First-principles data

HSE06 hybrid DFT run on zincblende SiGe, Si(i) center, an ordered alloy, charge -1, spin 1/2, about C1 symmetry, nucleus: Ge with 2 Ge at 2.39 to 2.59 Å and 2 Si at 2.53 to 2.55 Å, part of the defect and with the most spin (remark: the state is in doubt; probably depends on the cell's size; the isotropic part lacks core polarization) finished: ⁷³Ge isotropic HF parameter a = 0.71 MHz, anisotropic ⁷³Ge hyperfine coupling constant b (A∥ = a + 2b) = -8.55 MHz
r2SCAN on HSE06 geometries run on Ge, V(Ge)–V(Ge) complex, at the measured lattice, charge -2, spin 1, about C2h symmetry, nucleus: Ge with 4 Ge at 2.45 to 2.52 Å, 2.52 Å from the atom with the most spin, mean of 4 alike (remark: the ground state is unsure; probably depends on the cell's size; the isotropic part lacks core polarization) finished: ⁷³Ge isotropic HF parameter a = -6.43 MHz, anisotropic ⁷³Ge hyperfine coupling constant b (A∥ = a + 2b) = -1.01 MHz